Calculated properties

formula; symmetry; method; result
Cr3B4; Immm, no. 71; r2SCAN; first (lowest) plasmon energy 23.87 eV
Sc4Ag3In; R-3m, no. 166; r2SCAN; "first (lowest) plasmon energy 11.51 eV; spectral width of the hyperbolic regime 0.00 eV"
Mn11Si5; Pm-3m; r2SCAN; first (lowest) plasmon energy 22.02 eV
WBe22; Fd-3m; r2SCAN; first (lowest) plasmon energy 19.79 eV